{"formula": "Si vacancy near the interface of a SiO2 layer on 4H-SiC(11-20)", "case": "at a depth of 3.8 Å in the 4H-SiC from interface 1, site bound to 4 C", "xc": "HSE06 hybrid DFT", "remark": "one site in one model; shallow levels aren't counted; the defect moves or rebonds away from this site", "q(E_F = E_VBM), 4H-SiC [e]": 2, "stable defect charge in the n-type limit (E_F = E_CBM) of 4H-SiC [e]": -3}